DFT (PBEsol) gives fluorite CdF2 [Fm-3m] (at 9 GPa) a mean electron mass of 0.37 electron masses. As measured, CdF2 (Fm-3m) at ambient pressure has an electron mass of 0.4 m_e.

GLLB-SC gives wurtzite cadmium(II) selenide (at p = 1 GPa) a mean electron mass of 0.10 electron masses. As measured, CdSe (P63mc) at ambient pressure has an electron mass of 0.13 m_e (mean value).

DFT (PBEsol) predicts that half-Heusler NiSbSc ((111) in-plane biaxial strain of +0.5%) (remark: doubtful: the gap is so narrow that the bands may be inverted) has a mean electron mass of 0.80 electron masses.

r²SCAN+rVV10 predicts that calcite (calcium carbonate) (at p = 20 GPa) (remark: doubtful) has a mean electron mass of 1.56 electron masses.

r2SCAN meta-GGA gives AlAs₂B [P4̄m2, tetragonal] ((001) in-plane biaxial strain of +1%) (remark: doubtful) a mean electron mass of 0.21 electron masses.

DFT (PBEsol) gives ZrSiC2 [P3m1] (+2.4% uniaxial strain along [11-20], other dimensions held) (remark: doubtful) a mean electron mass of 0.28 electron masses.

DFT (PBEsol) predicts that B₄NP₃ [P4̄3m, cubic] has a mean electron mass of 0.44 electron masses.

mBJ gives Ca₂IP [R3̄m, rhombohedral] ((112̄0) in-plane biaxial strain of -2.4%) (remark: doubtful) a mean electron mass of 0.48 electron masses.

GLLB-SC predicts that O₄SiSn [I4̄, tetragonal] (-1.2% uniaxial deformation along [001]) has a mean electron mass of 0.68 electron masses.

rSCAN predicts that rock-salt rubidium fluoride [Fm3̄m, cubic] has a mean electron mass of 0.47 electron masses.

DFT (PBEsol) predicts that BaCu2Se2 [I4/mmm] (-1.5% biaxial strain in the (001) plane) (remark: doubtful: the gap is so narrow that the bands may be inverted) has a mean electron mass of 0.12 electron masses.

DFT (PBEsol) predicts that Cu2O [Pn-3m] (-0.5% biaxial strain in the (001) plane) has a mean electron mass of 0.94 electron masses. Measurements on unstrained Cu2O (Pn-3m) find an electron mass of 1 m_e.

DFT (PBE) predicts that rutile stannic oxide [P4₂/mnm, tetragonal] (at p = 1.5 GPa) has a mean electron mass of 0.19 electron masses. Experimentally, SnO2 (P42/mnm) at ambient pressure has an electron mass of 0.3 m_e (density-of-states).

DFT-LDA gives cubic rubidium sulphide a mean electron mass of 0.32 electron masses.

optB88-vdW gives Br₄Cl₂Cs₂Sn [I4/mmm, tetragonal] a mean electron mass of 0.37 electron masses.

GLLB-SC gives C [Fd-3m] a mean electron mass of 0.39 electron masses. In experiments on it, the electron mass is 0.386 m_e (diamond, single crystal, conductivity, time-resolved cyclotron resonance).

optB86b-vdW gives rock-salt strontium sulphide (+1% uniaxial deformation along [001]) (remark: doubtful) a mean electron mass of 0.41 electron masses.

DFT (PBEsol) gives zinc-blende InP [F-43m] (at 6 GPa) a mean electron mass of 0.07 electron masses. Measurements on InP (zincblende, F-43m) at ambient pressure find an electron mass of 0.077 m_e (300 K).

PW91 predicts that cubic zinc(II) selenide (+2.25% biaxial strain parallel to (001), zero out-of-plane strain) has a mean electron mass of 0.08 electron masses. When unstrained ZnSe (cubic, F-43m) is measured, the electron mass is 0.17 m_e.

GLLB-SC predicts that antifluorite lithia (remark: doubtful) has a mean electron mass of 0.82 electron masses.

DFT (PBEsol) gives T2-Al₂C₂Mg ((112̄0) in-plane biaxial strain of -1.6%) a mean electron mass of 0.36 electron masses.

DFT-LDA gives Ba₃PbSe₄ [Pm3̄m, cubic] a mean electron mass of 0.18 electron masses.

DFT (PBEsol) gives K2HF [P4/mmm] (remark: doubtful) a mean electron mass of 0.75 electron masses.

DFT (PBEsol) gives zinc-blende aluminium phosphide a mean electron mass of 0.32 electron masses.

vdW-DF2 predicts that tetragonal lead titanium oxide [P4mm, tetragonal] (+2% biaxial strain parallel to (001), zero out-of-plane strain) (remark: doubtful) has a mean electron mass of 0.90 electron masses.

mBJ predicts that AlInN₄Sc₂ [Cmmm, orthorhombic] (remark: doubtful) has a mean electron mass of 0.45 electron masses.

DFT (PBEsol) predicts that rock-salt calcia [Fm3̄m, cubic] (ε = +1.6% along [111], all other strain components zero) has a mean electron mass of 0.55 electron masses. As measured, unstrained CaO (phase not stated) has an electron mass of 0.68 m_e (700 to 800 K, polaron, Hall mobility).

DFT (PBE) gives matlockite-type BaClF a mean electron mass of 0.58 electron masses.

DFT (PBE) gives C₄Si₃Ti [P4̄m2, tetragonal] ((001) in-plane biaxial strain of -1%) (remark: doubtful) a mean electron mass of 0.83 electron masses.

DFT-LDA gives GaB2N2P [I-4m2] (+3.6% biaxial strain in the (001) plane, other dimensions held) (remark: doubtful) a mean electron mass of 0.42 electron masses.

GLLB-SC gives CaCN2 [R-3m] (+0.8% biaxial strain in the (0001) plane) a mean electron mass of 0.62 electron masses.

WC gives antifluorite disodium oxide (at p = 15 GPa) a mean electron mass of 0.36 electron masses.